Calculated properties

Calculations on beta-CdUO$_4$ (at 600 K) with r²SCAN yield a median group velocity of heat-carrying phonons along the direction of highest thermal conductivity of 2.5 km s⁻¹ and a median lifetime of heat-carrying phonons along the direction of highest thermal conductivity of 3.4 ps. Calculations on alpha-BiB$_3$O$_6$ in C2, #5 with r²SCAN yield an elastic stiffness C11 of 214 GPa, an elastic stiffness C12 of 67.8 GPa, an elastic stiffness C13 of 66.1 GPa, an elastic stiffness C22 of 46.3 GPa, an elastic stiffness C23 of 10.4 GPa and an elastic stiffness C33 of 131 GPa. With r2SCAN+rVV10, we obtain for orthorhombic K$_2$PtSe$_2$ in Immm, #71 a formation energy from the elements of -1.06 eV per atom. With r²SCAN, we obtain for tetragonal AgGa$_5$Se$_4$S$_4$ in P-42m, #111 a mean atomic volume of 23.5 Å³ per atom. With r²SCAN, we obtain for orthorhombic Bi$_2$CrO$_6$ in Aea2, #41 a refractive index for light polarized along the a axis of 2.487, a refractive index for polarisation parallel to the b-axis of 2.602 and a n (E ∥ c) of 2.490. Calculations on half-Heusler ZrNiSn in F-43m with r²SCAN yield an average vibrational frequency of the zirconium atoms of 176 cm^-1, an average vibrational frequency of the nickel atoms of 200 cm^-1 and an average vibrational frequency of the tin atoms of 149 cm^-1. Calculations on holes in triclinic ZnInGaTeSe$_3$ in P1, #1 with r2SCAN with spin–orbit coupling yield a Seebeck coefficient (1e+18 cm⁻³ doping, 300 K) of 441 uV/K, a Seebeck coefficient (1e+19 cm⁻³ doping, 300 K) of 255 uV/K, a Seebeck coefficient (1e+20 cm⁻³ doping, 300 K) of 119 uV/K and a Seebeck coefficient (1e+21 cm⁻³ doping, 300 K) of 56 uV/K. With r2SCAN+rVV10, we obtain for monoclinic AgInTeSe in Cc, #9 an average vibrational frequency of the silver atoms of 76 cm^-1, an average vibrational frequency of the indium atoms of 118 cm^-1, an average vibrational frequency of the tellurium atoms of 109 cm^-1 and an average vibrational frequency of the selenium atoms of 146 cm^-1.